Computed values

crystal; symmetry; method; result; measured
MoTe2O7; Pmn21, No. 31; r2SCAN+rVV10; "density 4.98 g/cm³; cohesive energy 4.57 eV/atom"; -
NbScC2; R-3m, No. 166; r²SCAN; "density 5.71 g/cm³; energy above competing phases -50 meV/atom; cohesive energy 7.17 eV/atom; states at Fermi level 0.13 per eV per atom"; -
Na5Br4Cl; R-3m, No. 166; r²SCAN; "density 3.07 g/cm³; energy above competing phases 4 meV/atom; cohesive energy 3.06 eV/atom"; -
PbSi3O8; Immm, No. 71; r²SCAN; "density 6.25 g/cm³; energy above competing phases 326 meV/atom; cohesive energy 5.48 eV/atom"; -
Cs2S2O5; C2/c, No. 15; r2SCAN+rVV10; "density 3.50 g/cm³; energy above competing phases 165 meV/atom; cohesive energy 4.12 eV/atom"; -
TiOF2; C2/m; r²SCAN; "density 3.71 g/cm³; cohesive energy 5.81 eV/atom"; TiOF2 (cubic, Pm-3m): density 3.09 g/cm³ (X-ray diffraction)
VO2F; Cc, No. 9; r²SCAN; "density 3.44 g/cm³; cohesive energy 5.45 eV/atom"; -
Ba2PtTe; Fm-3m; r2SCAN+rVV10; "density 7.63 g/cm³; energy above competing phases 201 meV/atom; cohesive energy 4.55 eV/atom"; -